Calculated properties

Zr impurity at the (11-23) symmetric tilt boundary with [1-100] tilt axis in hexagonal close-packed Ru, areal solute density 1/0.83 nm⁻² by r2SCAN (remark: not checked against measurements; the host has moments that may be an artifact) => ΔE_seg,FS from substitutional bulk Ru, solute in as-cleaved position, negative if bound -1.82 eV
interfacial Mg at coincident Ru(0001)/TaN(0001) (WC type, N-terminated), solute coverage 1 atom per 1.01 nm², 16:13 coincidence cell, 13.9° rotation, TaN strained 2.2% and 2.2% by r2SCAN (remark: not checked against measurements; an idealized interface, with no sites tried inside the TaN; the fracture surfaces are metastable) => ΔE_seg (free surface) for a solute moving from a bulk Ru substitutional site onto the TaN fracture surface, negative if bound -3.05 eV